DFT-r2SCAN predicts that the (11-23) facet of Ca2AlSbO6 (No. 148) has a surface formation energy of 1.50 J/m^2.